Calculated properties

With optB88-vdW, we obtain for monoclinic WP2 a density of states within about 0.4 eV of the Fermi energy of 0.328 states/eV per atom. Calculations on rocksalt ZnSe with DFT (PBEsol) (remark: doubtful) yield a density of states within about 0.4 eV of the Fermi energy of 0.250 states/eV per atom. Calculations on Pb incorporated on the Nb sublattice (site 1 of 2) in monoclinic Ta2Nb4CN2 (space group C2, no. 5) (25% Pb) with TPSS yield a density of states within about 0.4 eV of the Fermi energy of 0.464 states/eV per atom. With vdW-DF2, we obtain for Sr incorporated on the Ba sublattice in cubic barium calcium iridium oxide Ba2CaIrO6 (space group Fm-3m, no. 225) (1 in 6) (remark: doubtful) a density of states within about 0.4 eV of the Fermi energy of 0.647 states/eV per atom. Calculations on neutral antisite Ge on the Nb sublattice in cubic niobium germanide NbGe3 (space group Pm-3n, no. 223) (32-atom cell) with DFT (PBE) yield a density of states within about 0.4 eV of the Fermi energy of 0.808 states/eV per atom. Calculations on Cd incorporated on the In sublattice (next to 2 N) in tetragonal In4NSb3 (space group P-4m2, no. 115) (25% Cd) with DFT-LDA yield a density of states within about 0.4 eV of the Fermi energy of 0.235 states/eV per atom. Calculations on Cl incorporated on the O sublattice in tetragonal copper oxide CuO (space group P42/mmc, no. 131) (1 in 16) with PBEsol+D3(BJ) yield a density of states within about 0.4 eV of the Fermi energy of 0.553 states/eV per atom. With LAK, we obtain for ZrCl3 (space group P63/mcm) a density of states within about 0.4 eV of the Fermi energy of 0.226 states/eV per atom. With r2SCAN meta-GGA, we obtain for hexagonal YAuSn intermetallic (space group P63mc, no. 186) a density of states within about 0.4 eV of the Fermi energy of 0.211 states/eV per atom. Calculations on a neutral vacant Cu site in tetragonal SnCuPF (space group P4/mmm, no. 123) (32-atom cell) with r2SCAN meta-GGA yield a density of states within about 0.4 eV of the Fermi energy of 0.155 states/eV per atom. Calculations on As incorporated on the Si sublattice in hexagonal lanthanum copper silicide LaCuSi (space group P63/mmc, no. 194) (1 in 8) with DFT (PBEsol) yield a density of states within about 0.4 eV of the Fermi energy of 0.594 states/eV per atom. With DFT-LDA, we obtain for hexagonal ordered Sr0.75Ca0.25 (space group P63/mmc, no. 194) (remark: doubtful) a density of states within about 0.4 eV of the Fermi energy of 1.139 states/eV per atom.